DFT results

Calculations on rhombohedral Li₃Al₂ (R3̄m, #166) with r2SCAN yield a smallest principal value of the plasma frequency tensor of 5.14 eV, a largest principal plasma frequency of 5.47 eV, an rms electron velocity at the Fermi level of 9.79 10⁵ m/s, a ρλ product of 16.8 10⁻¹⁶ Ω m², a ρλ along the best axis of 16.0 10⁻¹⁶ Ω m² and a (ρλ)_max (worst axis) of 18.9 10⁻¹⁶ Ω m².
Calculations on orthorhombic ErNiAl₄(100) (Cmcm, #63) (spin-paired calculation) with r2SCAN yield a work function of 4.3 eV.
Calculations on tetragonal Sc₅Se₄ (I4/m, #87) with G₀W₀@r2SCAN yield a G0W0 quasiparticle lifetime of electrons 2 eV above the Fermi level of 2.27 fs, an electron λ_inel (2 eV, G₀W₀) of 0.4 nm, an electron λ_inel (5 eV, G₀W₀) of 0.2 nm, a G0W0 quasiparticle lifetime of holes 2 eV below the Fermi level of 2.2 fs and a hole IMFP at 2 eV (G0W0) of 0.5 nm.
Calculations on tetragonal Ta₄MoC₄ (I4/m, #87) with the Boltzmann equation for a metal (on r2SCAN's electron-phonon coupling, with PBEsol's spin-orbit correction) yield a conduction-electron mean free path at room temperature calculated with r2SCAN plus any correction for spin-orbit interaction of 7.2 nm, a ρph(300 K) of 30.09 μΩ-cm, a r2SCAN square-wire resistivity ρ (w = 8 nm, T = 300 K, any SOC correction included) of 42.9 μΩ-cm, a τ_Drude (300 K, r2SCAN, SOC-corrected where applicable) of 11.2 fs, a ρ_max/ρ_min over directions (r2SCAN, SOC-corrected where applicable) of 1.53 and an electrical resistivity due to phonon scattering at room temperature in the direction of highest conductivity (r²SCAN plus any spin-orbit coupling correction) of 26.62 μΩ-cm.
With r2SCAN, we obtain for In3AlP4 (P-43m) an aa component of the lattice thermal conductivity tensor at room temperature (BTE with r2SCAN force constants) of 37.94 W m⁻¹ K⁻¹, a b-axis κl at room temperature obtained by solving the BTE with the r²SCAN functional of 37.94 W m⁻¹ K⁻¹, a lattice thermal conductivity along the c axis at room temperature (BTE, r2SCAN) of 37.94 W m⁻¹ K⁻¹, a r2SCAN BTE mean free path Λ50 at 50% thermal conductivity accumulation at room temperature of 420.8 nm, a lattice contribution to the thermal conductivity at room temperature (directional average, single isotope per element, r2SCAN + BTE) of 38.20 W m⁻¹ K⁻¹ and a τ_4ph⁻¹/τ_tot⁻¹ for heat-carrying modes (r2SCAN-BTE, T = 300 K) of 17.3 %.
Calculations on monoclinic HgCd₂O₃ (C2/m, #12) with r2SCAN yield a bulk modulus of 72 GPa.
Calculations on Ga4GeSb2S (I-42m) with HSE06 yield a calculated direct band gap of 0.77 eV.
Calculations on Hg8Te7Se (F-43m) with r2SCAN+rVV10 yield a V/N of 34 Å³ per atom.